According to transition-state theory on optB88-vdW//r²SCAN+rVV10, the reaction Co(CO)3(NO) → Co(CO)2(NO)* + CO* on clean Cu(111) (lateral cell area 0.88 nm², under 10 Pa of gas) (remark: r2SCAN+rVV10 missed its lab check on sticking probabilities) has an E_a(from adsorbed state, 250 °C) in the Arrhenius rate law of 0.12 eV, a log10 k_fwd (k_fwd in s⁻¹, adsorbed reactant) at 250 °C of 12.8, a log10 of the backward rate constant (s⁻¹) at 250 °C of 5.6 and a log10 of the site-normalized forward reaction rate in s⁻¹ at 250 °C, treating the reaction as irreversible of 3.5.
According to transition-state theory on optB88-vdW//r²SCAN+rVV10, the reaction OH* + HCOOH → O2CH* + H2O on a-SiO2 (4.1 OH/nm²) (lateral cell area 1.45 nm², under 10 Pa of gas) (remark: r2SCAN+rVV10 missed its lab check on sticking probabilities; a higher saddle may lie on the way; an unconfirmed saddle; one patch of a glass that a learned potential made; other bonds change too; the slab has a lower form; with estimated vibrations) has an E_a(from adsorbed state, 250 °C) in the Arrhenius rate law of 0.93 eV, a log10 k_fwd (k_fwd in s⁻¹, adsorbed reactant) at 250 °C of 2.9, a log10 of the backward rate constant (s⁻¹) at 250 °C of 6.5 and a log10 of the reaction probability per surface collision at 250 °C of -6.4.
According to transition-state theory on rev-vdW-DF2//r²SCAN+rVV10, the reaction O-H* + HfCl4 → O-HfCl3* + HCl at a full inhibitor layer of aniline (bound by aniline + OH* → C6H6N* + H2O; 2.7 per nm²), less one molecule per cell, on amorphous MoO3 with 4.1 × 10¹⁴ OH/cm² (model of Mo native oxide) (lateral cell area 1.46 nm², under 10 Pa of gas) (remark: not checked against measurements; from a constrained structure, not a true saddle; one patch of a glass that a learned potential made; with estimated vibrations) has an E_a(from adsorbed state, 250 °C) in the Arrhenius rate law of 0.49 eV, a log10 k_fwd (k_fwd in s⁻¹, adsorbed reactant) at 250 °C of 8.4 and a log10 of the reaction probability per surface collision at 250 °C of 0.0.
According to transition-state theory on ωB97M-V//r²SCAN+rVV10, the reaction O-H* + Hf(NMe2)4 → O-Hf(NMe2)3* + HNMe2 (Hf(NMe2)4 = tetrakis(dimethylamido)hafnium) at a full inhibitor layer of methanesulfonic acid (bound by MeSO3H + OH* → CH3SO3* + H2O; 4.2 per nm²) on a-HfO2 (6.7 OH/nm²) (lateral cell area 1.19 nm², under 10 Pa of gas) (remark: not checked against measurements; a surface atom is drawn up, over an unknown barrier; from a constrained structure, not a true saddle; one patch of a glass that a learned potential made; the top may be a constrained point on the way into the layer; with estimated vibrations) has an E_a(from adsorbed state, 250 °C) in the Arrhenius rate law of 1.45 eV, a log10 k_fwd (k_fwd in s⁻¹, adsorbed reactant) at 250 °C of -0.9 and a log10 of the reaction probability per surface collision at 250 °C of -17.4.
According to transition-state theory on r²SCAN+rVV10, the reaction MoO2Cl2 → MoO2Cl2* (between the inhibitors) at a full inhibitor layer of aniline (bound by aniline → C6H6N* + ½ H2; 4.5 per nm²) on clean (100)-oriented TiN surface (lateral cell area 1.78 nm², under 10 Pa of gas) (remark: not checked against measurements; from a constrained structure, not a true saddle; its electronic state is in doubt; the top may be a constrained point on the way into the layer; with estimated vibrations) has an E_a(from adsorbed state, 400 °C) in the Arrhenius rate law of 1.16 eV, a log10 of the frequency factor for reaction of the adsorbed molecule in s⁻¹ at 400 °C of 12.2 and a log10 k_fwd (k_fwd in s⁻¹, adsorbed reactant) at 400 °C of 3.5.
At the transition-state theory on r²SCAN+rVV10 level, the reaction [C4H7O]* + MoCl5 → Cl* + [C4H7O]MoCl4* at a full inhibitor layer of butanal (bound by butanal → C4H7O* + ½ H2; 3.8 per nm²) on clean Ru(0001) (lateral cell area 1.57 nm², under 10 Pa of gas) (remark: not checked against measurements; from a constrained structure, not a true saddle; the adsorbed precursor is ionized, so this holds only at about one per cell; the rate leaves out the wait in a deeper state, so may be far too fast; the top may be a constrained point on the way into the layer; with estimated vibrations) shows an E_a(from adsorbed state, 400 °C) in the Arrhenius rate law of 0.10 eV, a log10 of the frequency factor for reaction of the adsorbed molecule in s⁻¹ at 400 °C of 12.2 and a log10 k_fwd (k_fwd in s⁻¹, adsorbed reactant) at 400 °C of 11.5.
According to transition-state theory on HSE06-D3(BJ)//r²SCAN+rVV10, the reaction [C2H5O]* + MoCl5 → Cl* + [C2H5O]MoCl4 at a full inhibitor layer of ethanol (bound by EtOH + OH* → C2H5O* + H2O; 4.1 per nm²), less one molecule per cell, on a-TiO2 (4.1 OH/nm²) (lateral cell area 1.46 nm², under 10 Pa of gas) (remark: not checked against measurements; from a constrained structure, not a true saddle; one patch of a glass that a learned potential made; the products lie above the transition state; with estimated vibrations) has an E_a(from adsorbed state, 400 °C) in the Arrhenius rate law of 0.55 eV, a log10 k_fwd (k_fwd in s⁻¹, adsorbed reactant) at 400 °C of 9.1 and a log10 of the reaction probability per surface collision at 400 °C of 0.0.
At the transition-state theory on r²SCAN+rVV10 level, the reaction Ru(tmm)(CO)3 → Ru(tmm)(CO)2* + CO* (Ru(tmm)(CO)3 = tricarbonyl(trimethylenemethane)ruthenium) at a full inhibitor layer of bis(dimethylamino)dimethylsilane (bound by SiMe2(NMe2)2 → SiC6H17N2* + ½ H2; 2.0 per nm²), less one molecule per cell, on clean Mo(110) (lateral cell area 1.54 nm², under 10 Pa of gas) (remark: not checked against measurements; an unconfirmed saddle; the inhibitors move aside, over an unknown barrier; with estimated vibrations) shows an E_a(from adsorbed state, 250 °C) in the Arrhenius rate law of 0.42 eV, a log10 of the frequency factor for reaction of the adsorbed molecule in s⁻¹ at 250 °C of 13.1, a log10 k_fwd (k_fwd in s⁻¹, adsorbed reactant) at 250 °C of 9.0, a log10 of the backward rate constant (s⁻¹) at 250 °C of 12.5 and a log10 of the site-normalized forward reaction rate in s⁻¹ at 250 °C, treating the reaction as irreversible of 4.2.
According to transition-state theory on optB88-vdW//r²SCAN+rVV10, the reaction N-H* + Hf(NMe2)4 → N-Hf(NMe2)3* + HNMe2 (Hf(NMe2)4 = tetrakis(dimethylamido)hafnium) at a full inhibitor layer of benzotriazole (bound by benzotriazole + NH2* → C6H4N3* + NH3; 3.4 per nm²), less one molecule per cell, on amorphous Si3N4 with 4.3 NH2 and 4.3 NH per nm² (1.16 nm² cell, gas at 10 Pa) (remark: not checked against measurements; its edge-sharing tetrahedra may be unusually reactive; one patch of a glass that a learned potential made; the slab has a lower form; with estimated vibrations) has an E_a(from adsorbed state, 250 °C) in the Arrhenius rate law of 1.67 eV, a log10 k_fwd (k_fwd in s⁻¹, adsorbed reactant) at 250 °C of -7.6, a log10 of the backward rate constant (s⁻¹) at 250 °C of 11.6 and a log10 of the reaction probability per surface collision at 250 °C of -14.6.
At the transition-state theory on optB88-vdW//r²SCAN+rVV10 level, the reaction AcOH → OAc* + H* (by O-H scission; AcOH = acetic acid) on clean W(110) (lateral cell area 1.13 nm², under 10 Pa of gas) (remark: r2SCAN+rVV10 missed its lab check on sticking probabilities; the adsorbed molecule has a nearly broken bond; with estimated vibrations) shows an E_a(from adsorbed state, 250 °C) in the Arrhenius rate law of 0.75 eV and a log10 k_fwd (k_fwd in s⁻¹, adsorbed reactant) at 250 °C of 7.9.
According to transition-state theory on HSE06-D3(BJ)//r²SCAN+rVV10, the reaction O-H* + WCl5 → O-WCl4* + HCl at a full inhibitor layer of acetylacetone (enol) (bound by Hacac + OH* → C5H7O2* + H2O; 3.6 per nm²) on a-Al2O3 (7.2 OH/nm²) (lateral cell area 1.11 nm², under 10 Pa of gas) (remark: not checked against measurements; a surface atom is drawn up, over an unknown barrier; an unconfirmed saddle; one patch of a glass that a learned potential made; the slab has a lower form; with estimated vibrations) has an E_a(from adsorbed state, 400 °C) in the Arrhenius rate law of 1.55 eV, a log10 k_fwd (k_fwd in s⁻¹, adsorbed reactant) at 400 °C of 0.5, a log10 of the backward rate constant (s⁻¹) at 400 °C of 2.6 and a log10 of the reaction probability per surface collision at 400 °C of -11.7.
At the transition-state theory on HSE06-D3(BJ)//r²SCAN+rVV10 level, the reaction OH* + BuSH → SBu* + H2O (BuSH = butanethiol) on amorphous Ta2O5 with 4.7 OH per nm² (1.27 nm² cell, gas at 10 Pa) (remark: r2SCAN+rVV10 missed its lab check on sticking probabilities; a lower path may exist; one patch of a glass that a learned potential made; the slab has a lower form) shows an E_a(from adsorbed state, 250 °C) in the Arrhenius rate law of 1.03 eV, a log10 k_fwd (k_fwd in s⁻¹, adsorbed reactant) at 250 °C of 2.4, a log10 of the backward rate constant (s⁻¹) at 250 °C of 7.0 and a log10 of the reaction probability per surface collision at 250 °C of -3.7.